r2SCAN+rVV10 gives the removal of one surface atom as CCl4(g) on initially adsorbate-free 4H-SiC(11-20) bearing 11.2 adsorbed HCl per nm² (1.07 nm² cell) (remark: not checked against measurements; a rebuilt layer, which a real surface needn't reach; an upper bound) a removal energy (at the easiest site found, with any ligands taken from the surface) of 8.92 eV.

PBEsol on HSE06 geometries gives the S_O–S_O pair in low quartz (silicon dioxide) (charge +1, spin 1/2, about C2 symmetry, nucleus: Si with 3 O at 1.59 to 1.60 Å and 1 S at 2.13 Å, 2.13 Å from the atom with the most spin, mean of 2 alike) a net spin on the atom (in its Voronoi cell) of 0.003 electrons.